compound	space group	method	hyperbolic bandwidth [eV]	chroma in the L*a*b* color space	lightness L*	a* (redness/greenness)	b*	minimum ħω_p over polarizations [eV]
tetragonal ClOTh	P4/nmm, tetragonal	r2SCAN	0.49	17	52	0.00	17	0.72